First-principles data

dissociation of Zn(acac)* into Zn* and acac* on Ru(0001), acac: acetylacetonate by RPBE//rev-vdW-DF2 (remark: this method puts whole depositions too far uphill) → energy of reaction with all species adsorbed separately -0.46 eV